DFT results

With PBEsol, we obtain for CoNiFe6 [#65] a DOS near E_F (about ±0.2 eV) of 1.005 states/eV per atom, a spin polarization around the Fermi energy of -5.13 % and a maximum local spin moment of 2.445 μ_B.